We ran r²SCAN+rVV10 on YGe3(010) deposited on MgO(100), fit 2 (remark: this method failed a lab check: work of separation) and found that its work of separation (WoS) is 0.584 J m⁻².
When LaPd3(100)/AlSb(100), fit 2 is calculated with r²SCAN+rVV10 with HSE06 band edges (remark: this method failed a lab check: a barrier's change between two metals on one substrate), the n-type SBH is 0.931 eV and the p-type SBH is 0.623 eV.
When Fm-3m CaO(100) on P63/mmc InGaO3(10-12) is calculated with r²SCAN+rVV10 with HSE06 band edges, the hole barrier from CaO into InGaO3 is 1.39 eV and the electron barrier from InGaO3 into CaO is 3.40 eV.
When the 2D heterostructure BiTeCl/MgAl2S4 is calculated with r²SCAN+rVV10, the binding energy per unit area is 10.2 meV/Å^2, the d_interlayer is 3.36 angstrom and the dipole-induced potential step at the interface is 0.0117 eV.
We ran r²SCAN+rVV10 with HSE06 band edges on monolayer SnSe on IrTe2 (remark: this method failed a lab check: a barrier's change between two contacts, against spectra) and found that its n-type SBH is 1.29 eV and its p-type SBH is 0.255 eV.
We ran r2SCAN meta-GGA on Hf5Zr4 (space group P63/mcm) and found that its bulk elastic modulus is 106 GPa.
We ran r²SCAN+rVV10 on Fm-3m Pt(100) on I4/mmm PbF4(001) (remark: this method failed a lab check: work of separation) and found that its work of separation (WoS) is 1.09 J m⁻².
We ran r²SCAN+rVV10 on P4/mmm TiAl(001) on P63mc ZnO(10-10) (remark: this method failed a lab check: work of separation) and found that its work of separation (WoS) is 3.25 J m⁻².
When P42/mnm ZnF2(110) on Fm-3m CaTe(100) is calculated with r²SCAN+rVV10 with HSE06 band edges, the hole barrier from ZnF2 into CaTe is -4.32 eV and the electron barrier from CaTe into ZnF2 is -0.190 eV.
When MnS(100) deposited on La2SiO5(100) is calculated with r²SCAN+rVV10, the work of separation (WoS) is 0.984 J m⁻², the shortest film–substrate distance is 2.05 angstrom and the interfacial dipole shift is 1.67 eV.
We ran HSE06 + spin-orbit coupling on the InAs/Al0.5625Ga0.4375As0.4375Sb0.5625 interface grown on GaSb(001) and found that its electron barrier from InAs into Al0.5625Ga0.4375As0.4375Sb0.5625 is 1.03 eV, its hole barrier from InAs into Al0.5625Ga0.4375As0.4375Sb0.5625 is -0.240 eV, its calculated energy gap of InAs is 0.263 eV and its calculated energy gap of Al0.5625Ga0.4375As0.4375Sb0.5625 is 1.06 eV.
We ran r²SCAN+rVV10 on Pt(111) deposited on PbI2(0001) (remark: this method failed a lab check: work of separation) and found that its work of separation (WoS) is 0.576 J m⁻².